Zr2Ta3Fe (P63/mmc) by r2SCAN => N(EF) 0.73 per eV per atom
V2Ir9Pt (P4/mmm) by r2SCAN => N(EF) 0.76 per eV per atom
Ca5Pd4Pt (P4/mmm) by r2SCAN => N(EF) 0.27 per eV per atom
intermetallic Sr2IrPtZn6 (No. 225) by r2SCAN => N(EF) 0.19 per eV per atom
intermetallic Y2Pd6Sn (No. 164) by r2SCAN => N(EF) 0.42 per eV per atom
calcium gallium germanide (Ca6GaGe2) (No. 71) by r2SCAN => N(EF) 0.50 per eV per atom
MgAu2Al (P4/mmm) by r2SCAN => N(EF) 0.25 per eV per atom
niobium nitride (Nb2N) (No. 58) by r2SCAN => N(EF) 0.45 per eV per atom
intermetallic Mg6Ni5Rh (No. 65) by r2SCAN => N(EF) 0.32 per eV per atom
CaAuZn2 (Cmcm) by r2SCAN => N(EF) 0.47 per eV per atom
gold germanide (AuGe) (No. 194) by r2SCAN => N(EF) 0.32 per eV per atom
intermetallic Sr2NiSn6 (No. 38) by r2SCAN => N(EF) 0.39 per eV per atom
titanium palladium germanide (Ti6PdGe) (No. 200) by r2SCAN => N(EF) 1.07 per eV per atom
thallium uranium telluride (Tl4UTe5) (No. 87) by r2SCAN+rVV10 => N(EF) 0.45 per eV per atom
intermetallic MgPtIn4 (No. 140) by r2SCAN => N(EF) 0.39 per eV per atom
strontium nickel silicide (SrNi2Si2) (No. 63) by r2SCAN => N(EF) 0.35 per eV per atom
intermetallic LaMg2Au4Zn (No. 166) by r2SCAN => N(EF) 0.47 per eV per atom
Pd4Pt3Au (C2/m) by r2SCAN => N(EF) 1.39 per eV per atom
Hf2Pt9Al (P4/mmm) by r2SCAN => N(EF) 0.33 per eV per atom
terbium ruthenium germanide (Tb3Ru2Ge3) (No. 63) by r2SCAN => N(EF) 0.40 per eV per atom
intermetallic BaCa4Rh (No. 15) by r2SCAN => N(EF) 0.69 per eV per atom
MnH2Se2 (No. 12) by r2SCAN+rVV10 => N(EF) 0.087 per eV per atom
intermetallic Co2IrPd (No. 123) by r2SCAN => N(EF) 0.74 per eV per atom
intermetallic Sc4RhAu2Zn (No. 166) by r2SCAN => N(EF) 0.61 per eV per atom